When the gas-phase dissociation Hf(NMe2)3(OMe) → Hf(NMe2)3 + OCH3 is calculated with PBE0-D3(BJ)//ωB97X-D3(BJ) (remark: not checked against measurements), the bond dissociation energy at 0 K is 5.05 eV. When an unsupported 1.23-nm-thick nanosheet with (111) faces, made of cobalt disilicide in Fm-3m (12-atomic-layer slab, both surfaces Si-terminated, unrelaxed spacing of 0.77 Å to the subsurface Co layer, ordered N adlayer (8.2 atoms/nm²) on the top surface, T = 300 K, transport along [10-1]) is calculated with r2SCAN (remark: not checked against measurements; the adsorbed layer is unstable against desorbing as molecules), the ballistic conductance per width (Fermi level shifted by -0.2 eV) is 10.7 G₀/nm, the ballistic conductance per width (Fermi level shifted by -0.1 eV) is 11.0 G₀/nm, the ballistic conductance per width (Fermi level shifted by +0.1 eV) is 10.2 G₀/nm and the ballistic conductance per width (Fermi level shifted by +0.2 eV) is 9.26 G₀/nm. When an extra Ru atom in amorphous Ta39Al14N47 (relaxed from the largest voids, mean over sites) is calculated with PBEsol on r2SCAN geometries (remark: not checked against measurements; a learned potential made the glass), the solution energy (against bulk Ru) is 1.41 eV. We ran LAK ΔSCF on r2SCAN geometries on a Ga atom (with a share of the trapped electrons; neighbours O at 1.84, 1.86 and 1.92 Å; nearest metal In at 2.63 Å; 1.71 Å from the defect) at an O vacancy holding one H (charge -1; as H on metal; the missing O was bonded to 2 In, 1 Ga and 1 Zn; nearest metals Zn at 1.7 Å, Ga at 1.7 Å, In at 2.0 Å, In at 2.3 Å and Zn at 3.2 Å) in amorphous InGaZnO4 generated with a cooling rate of 3 K/ps (remark: not checked against measurements; a learned potential made the glass; it may ionize in a larger cell; metals trap two of the electrons, and in HSE06 such forms are almost never as stable as charge +1; without the cell's charged background, about 0.2 eV higher per unit of positive charge) and found that its core-level Ga 2p binding-energy shift (relative to its element's mean in the defect-free film) is -0.56 eV. We ran HSE06 (partly with r2SCAN force constants) + T-matrix and Boltzmann transport on the point defect Cu_C in cubic diamond (carbon) (1 × 10^20 defects per cm^3, each with charge -1 and 2 unpaired electrons, no phonon scattering by free carriers) (remark: the same calculation in r2SCAN missed its lab check on dopants that give free carriers; leaves out scattering by the defect's spin or reorientation; rough, as its spin state depends on the k-points) and found that its mean phonon-defect scattering rate from the mass change alone (4 THz) is 0.97 ns⁻¹, its mean phonon-defect scattering rate from the mass change alone (6 THz) is 7.6 ns⁻¹, its mean phonon-defect scattering rate from the mass change alone (8 THz) is 54 ns⁻¹, its mean phonon-defect scattering rate from the mass change alone (12 THz) is 340 ns⁻¹, its mean phonon-defect scattering rate from the mass change alone (16 THz) is 85 ns⁻¹ and its mean phonon-defect scattering rate from the mass change alone (24 THz) is 74 ns⁻¹. When gaseous SnCl3(OH2) (name: aquatrichlorotin) is calculated with ωB97M-V//ωB97X-D3(BJ) (remark: not checked against measurements), the adiabatic ionization energy is 7.35 eV. We ran CCSD(T)//ωB97X-D3(BJ) on gaseous MgCl(NHMe) (name: chloro(methylamido)magnesium) (remark: not checked against measurements) and found that its vertical ionization energy is 8.46 eV, its adiabatic ionization energy is 8.16 eV, its vertical electron affinity is 0.14 eV, its adiabatic electron affinity is 0.68 eV and its anion vertical detachment energy is 1.38 eV. We ran HSE06 (as a correction to r2SCAN forces) on diamond cubic Si in Fd-3m and found that its lattice constant a is 5.432 Å. In the lab, it shows a = 5.43 Å (298 K). We ran DD-RSH-CAM on the point defect Pd_C in 4H-carborundum (Wyckoff 2b site, 4-fold coordinated by Si, mean neighbour distance 1.88 Å) and found that its zero phonon line (hole capture at charge +1) is 1.83 eV, its relaxation energy (hole capture at charge +1) is 0.51 eV, its mean phonon energy (hole capture at charge +1) is 63 meV, its classical barrier to nonradiative capture (hole capture at charge +1) is 0.86 eV, its emission peak if radiative (hole capture at charge +1) is 1.32 eV and its emission width at 300 K (hole capture at charge +1) is 0.46 eV. When a Zn atom (neighbours O at 1.88, 1.93, 1.98 and 2.07 Å; nearest metal Zn at 2.74 Å; 4.34 Å from the defect) at interstitial H (charge 0; as H on metal; nearest metals Zn at 1.7 Å, Zn at 2.0 Å, Zn at 2.5 Å, In at 2.6 Å and Zn at 3.0 Å) in amorphous In-Ga-Zn oxide (In:Ga:Zn = 5:1:6) is calculated with LAK on r2SCAN geometries (remark: a learned potential made the glass; the structure isn't a minimum in HSE06; the isotropic part lacks core polarization; this form is never the stable one in HSE06), the isotropic ⁶⁷Zn hyperfine coupling is -10.6 MHz, the principal ⁶⁷Zn hyperfine value (smallest in size) is -4.9 MHz, the principal ⁶⁷Zn hyperfine value (middle in size) is -12.1 MHz and the principal ⁶⁷Zn hyperfine value (largest in size) is -14.8 MHz. When the point defect F_O in α-quartz germanium(IV) oxide in P3_121 is calculated with r2SCAN with HSE06 band edges (remark: the host's gap may be too narrow; the carriers probably lie mostly on the host's atoms; this method missed its lab check), the transition level above valence band (+1/-1) is 4.07 eV and the transition level below conduction band (+1/-1) is 1.41 eV. We ran PBE0-D3(BJ) on the gas-phase reaction Sn(NEt2)2 → SnH(NEt2) + EtN=CHMe (remark: not checked against measurements) and found that its reaction enthalpy at 298 K is 107.4 kJ/mol and its reaction entropy at 298 K and 1 bar is 196 J/(mol K). When a Hf atom (in C9H17HfN2; bonded to 2 N and 5 C, and to O of the surface) of the adsorbed product of the step O-H* + HfCp(NMe2)3 → O-Hf(C5H5)(NMe2)2* + HNMe2 on α-cristobalite SiO2(101) surface with 4.9 single silanol groups per nm² (at a coverage of 0.61/nm²) is calculated with PBEsol ΔSCF on r2SCAN+rVV10 geometries (remark: its lab check passed, but had no case like this; its calibration, in a metal, may not carry over; the product may have lower forms; less sure for a transition metal in a compound), the core-level Hf 4f7/2 binding energy (from the vacuum level of the adsorbate-free surface, calibrated to one measured line) is 21.02 eV. We ran harmonic transition-state theory on rev-vdW-DF2 on the reaction HN(CH3)2* → N(CH3)2* + H* on Hf/N-terminated HfN(100) (remark: this method missed its lab check on barriers; the program warned about an electronic state) and found that its log10 of the forward rate constant in s⁻¹ (200 °C) is 4.8, its log10 of the forward rate constant in s⁻¹ (300 °C) is 6.2, its log10 of the forward rate constant in s⁻¹ (400 °C) is 7.3, its log10 of the backward rate constant in s⁻¹ (300 °C, per site at unit coverages) is -0.6 and its log10 of the reaction probability per collision from the gas (300 °C) is -0.7. We ran rev-vdW-DF2 on the surface step CHC(ads) → C2(ads) + H(ads) on CsCl-structured RuSi(110) with mixed Ru/Si termination (remark: not checked against measurements) and found that its reaction energy (each species adsorbed separately) is 0.86 eV. We ran r2SCAN+rVV10 on an O atom (bonded to S) of intact adsorbed MeSO3H on Ru(0001), with a quarter layer of O in hcp hollows (2×2) (coverage 0.99 per nm²) (remark: at best metastable, as a reacted form is lower) and found that its bond length O-S is 1.42 Å and its height above the adsorbate-free surface's top heavy atom is 3.4 Å. When scission of surface-bound CH3OH into surface-bound CH3 and OH on Mo(110) predosed with F to 7.1 atoms/nm² (supercell area of 1.12 nm²) is calculated with optB88-vdW//rev-vdW-DF2 (remark: the same calculation in rev-vdW-DF2 missed its lab check on clean surfaces' barriers; the barrier may be too high, as the path starts above the reactants' lowest state; the layer rearranges into a higher form than its reference, and a lower one may exist), the activation barrier from the adsorbed reactant is 1.33 eV, the energy of the transition state relative to the gas-phase reactant is 0.35 eV and the energy of the transition state less that on the clean surface, both relative to the gas is 0.21 eV. When zinc blende GaN with Sc on 45.8% of the cation sites (stress-free, one quasi-random Ga26Sc22N48 cell) is calculated with r2SCAN+rVV10, the lattice constant a is 4.661 Å. When gaseous PHBr (name: bromohydridophosphorus) is calculated with binary-encounter-Bethe (BEB) theory on Hartree-Fock orbitals with an ωB97M-V threshold (remark: not checked against measurements), the peak total electron-impact ionization cross section is 8.07 Å² and the electron energy at the peak of the ionization cross section is 60 eV. When RhSn in P213 (r2SCAN structure) is calculated with r2SCAN + SOC + Boltzmann transport with a constant mean free path (remark: the same calculation in r2SCAN missed its lab check; the mean Hall coefficient's sign depends on the scattering that is assumed), the ordinary weak-field Hall coefficient at 295 K (negative if electron-like) is 24.2 ×10⁻¹⁰ m³/C. We ran harmonic transition-state theory on r2SCAN+rVV10//rev-vdW-DF2 on Ni/Si-terminated NiSi(111): SiCl3OC(CH3)(CHC(CH3)(O))* -> SiCl2OC(CH3)(CHC(CH3)(O))* + Cl* (remark: the same calculation in rev-vdW-DF2 missed its lab check on barriers; the surface itself rearranges; the saddle is mainly another motion than the bond's breaking) and found that its log10 of the backward rate constant in s⁻¹ (300 °C, per site at unit coverages) is -11.1. We ran optB88-vdW//rev-vdW-DF2 on O atom transfer from adsorbed MoOBr4 to the Si-terminated (112) surface of tetragonal MoSi2, leaving MoBr4* (remark: the same calculation in rev-vdW-DF2 missed its lab check; a lower path, on which other bonds change too, may exist; only an estimate, as no saddle converged) and found that its energy of the transition state relative to the gas-phase reactant is -3.22 eV. We ran r2SCAN+rVV10//rev-vdW-DF2 on C(ads) on CoSi(100), Co/Si-terminated (remark: the same calculation in rev-vdW-DF2 missed its lab check; the surface itself rearranges; the slab's lower magnetic state isn't used) and found that its formation energy (against CH4(g) and H2(g)) is 2.78 eV. When the band of the Si-O stretch of OH bonded to Si (the lower in wavenumber of 2 such; 2 modes per cell) on amorphous Si2N2O slab bearing 1.7 NH2, 3.4 OH and 3.4 NH per square nanometer of surface (1.2 nm² surface cell) is calculated with PBEsol (remark: not checked against measurements; one small patch, and a learned potential made the glass), the infrared intensity (per cell, field normal to the surface) is 2.3 km/mol. When the reaction H* + H* → H2(g) (recombinative desorption) at two neighbouring top atoms (Al-H and Ga-H) on GaN(0001) with adsorbed H (3/4 ML H, 1.05 nm² supercell) is calculated with r2SCAN+rVV10 (remark: this method missed its lab check on barriers), the activation barrier is 2.03 eV, the reverse barrier (from the adsorbed products) is 0.01 eV and the overall barrier (largest rise from any state to a later one, desorption included) is 2.35 eV. We ran LC-ωPBE-D3(BJ)/SMD//B3LYP-D4 with no outer waters and a literature proton hydration energy on H⁺ release from aqueous [Zn(HO2)(H2O)5]⁺ with elimination of H2O to form dissolved [Zn(HO2)(OH)(H2O)3] (ligand, in any protonation state: peroxide) (remark: the same calculation in ωB97M-V/SMD missed its lab check; the method's mean absolute error on like measurements is 4.1 log units) and found that its pKa at 25 °C is 8.8. When Ti_Au at the unstable stacking fault along the 1/6[11-2] slip path on (111) in gold in Fm-3m is calculated with r2SCAN, the Bader charge of Ti (on the site nearest the fault plane) is 1.60 e, the distance from Ti to its nearest atom (on the site nearest the fault plane) is 2.798 Å, the Bader charge of Ti (far from the fault) is 1.60 e, the distance from Ti to its nearest atom (far from the fault) is 2.869 Å and the relaxation volume (far from the fault) is -1.4 Å³. When monoclinic (P21/c) ZrO2 with Cr on 6.25% of the cation sites and compensating vacancies on 1.56% of the O sites (stress-free, one quasi-random Zr30Cr2O63 cell) is calculated with HSE06 (remark: not checked against measurements), the mean optical permittivity is 4.50. When a single gas-phase pair of neutral Cd and W atoms (lowest state found, repulsive part of V(R), classical collision of moving W with stationary Cd, lab-frame projectile energy) is calculated with scalar-relativistic r2SCAN (remark: not checked against measurements), the nuclear stopping cross section (at 264 eV) is 668 eV Å², the nuclear stopping cross section (at 791 eV) is 1290 eV Å², the nuclear stopping cross section (at 2635 eV) is 2500 eV Å² and the nuclear stopping cross section (at 7906 eV) is 4250 eV Å². We ran ωB97X-D3(BJ) on the gas-phase insertion SiCl(CH3)3 + SiCl2 → CH3SiCl(CH3)SiCl2CH3 and found that its Si-C distance (broken bond, in the product) is 3.55 Å, its Si-C Mayer bond order (broken bond, in the product) is 0.00, its Si-Si distance (new bond in the product) is 2.32 Å, its Si-Si Mayer bond order (new bond in the product) is 0.89, its Si-C distance (new bond in the product) is 1.85 Å and its Si-C Mayer bond order (new bond in the product) is 1.17. When the gas-phase reaction In(NMe2)3 + HF → InF(NMe2)2 + HNMe2 is calculated with ωB97M(2)//PBE0-D3(BJ) (remark: not checked against measurements), the reaction enthalpy at 298 K is -68.2 kJ/mol. We ran r2SCAN-D4//ωB97X-D3(BJ) on the gas-phase dissociation iPr-amd → (CH3)2CHNC(CH3)N + iPr (parent molecule: the neutral radical of the N,N'-diisopropylacetamidinato ligand) (remark: not checked against measurements) and found that its bond dissociation energy at 0 K is 2.83 eV.